Calculated properties

RPBE on r2SCAN geometries run on MoP (P-6m2), Nb migration by the vacancy mechanism, on Mo's site, paired with a vacancy of Mo (remark: not checked against measurements; a structure wasn't relaxed in its final electronic state) finished: impurity–vacancy binding energy (positive if attractive) = 0.01 eV
r²SCAN run on ZrSi2 (Cmcm), Al migration by the vacancy mechanism, on Si's site, paired with a vacancy of Si, axes c < a < b (remark: not checked against measurements) finished: impurity–vacancy binding energy (positive if attractive) = -0.08 eV
optB86b-vdW on r2SCAN geometries run on TiSi2 (Fddd), Y migration by the vacancy mechanism, on Ti's site, paired with a vacancy of Ti, axes a < b < c (remark: not checked against measurements) finished: impurity–vacancy binding energy (positive if attractive) = 0.20 eV
r²SCAN run on RuAl (Pm-3m), Hf migration by the vacancy mechanism, starting from Hf on Ru's site and a vacancy of Ru, whose lowest pair has Hf moved to Al's site (remark: not checked against measurements; the host rearranges differently round the pair and the lone vacancy) finished: impurity–vacancy binding energy (positive if attractive) = 0.52 eV
optB86b-vdW on r2SCAN geometries run on rhodium monosilicide (#62), vacancy-mediated migration of La, substitutional on the Si site, paired with a Si vacancy, b < a < c setting (remark: not checked against measurements; may not be converged with the cell's size; the host rearranges differently round the pair and the lone vacancy) finished: impurity–vacancy binding energy (positive if attractive) = 1.98 eV
optB86b-vdW on r2SCAN geometries run on rhodium aluminide (#221), vacancy-mediated migration of vanadium, replacing rhodium, with a rhodium-site vacancy as its partner (remark: not checked against measurements) finished: impurity–vacancy binding energy (positive if attractive) = 0.07 eV
RPBE on r2SCAN geometries run on niobium(III) nitride (#187), vacancy-mediated migration of Cr, replacing niobium, with a niobium-site vacancy as its partner (remark: not checked against measurements) finished: impurity–vacancy binding energy (positive if attractive) = -0.02 eV
RPBE on r2SCAN geometries run on TiRu (#221), vacancy-mediated migration of Sn, replacing titanium, with a titanium-site vacancy as its partner (remark: not checked against measurements) finished: impurity–vacancy binding energy (positive if attractive) = 0.09 eV
PBEsol on r2SCAN geometries run on tantalum(III) nitride (#189), vacancy-mediated migration of Pt, replacing tantalum, with a tantalum-site vacancy as its partner (remark: not checked against measurements; may not be converged with the cell's size) finished: impurity–vacancy binding energy (positive if attractive) = -0.02 eV
RPBE on r2SCAN geometries run on ditantalum carbide (#164), vacancy-mediated migration of Ga, replacing tantalum, with a tantalum-site vacancy as its partner (remark: not checked against measurements) finished: impurity–vacancy binding energy (positive if attractive) = 0.75 eV
RPBE on r2SCAN geometries run on rhenium (#194), vacancy-mediated migration of Y, replacing rhenium, with a rhenium-site vacancy as its partner (remark: not checked against measurements; may not be converged with the cell's size) finished: impurity–vacancy binding energy (positive if attractive) = 1.24 eV
RPBE on r2SCAN geometries run on niobium(IV) carbide (#225), vacancy-mediated migration of Pd, replacing carbon, with a carbon-site vacancy as its partner (remark: not checked against measurements; the ideal crystal is unstable in this method) finished: impurity–vacancy binding energy (positive if attractive) = 0.01 eV
optB86b-vdW on r2SCAN geometries run on molybdenum monocarbide (#187), vacancy-mediated migration of Ni, replacing carbon, with a carbon-site vacancy as its partner (remark: not checked against measurements) finished: impurity–vacancy binding energy (positive if attractive) = 0.27 eV
optB86b-vdW on r2SCAN geometries run on TaB2 (P6/mmm), La migration by the vacancy mechanism, on Ta's site, paired with a vacancy of Ta (remark: not checked against measurements) finished: impurity–vacancy binding energy (positive if attractive) = -0.01 eV
RPBE on r2SCAN geometries run on tungsten monocarbide (#187), vacancy-mediated migration of Hf, replacing tungsten, with a tungsten-site vacancy as its partner (remark: not checked against measurements; may not be converged with the cell's size) finished: impurity–vacancy binding energy (positive if attractive) = 0.58 eV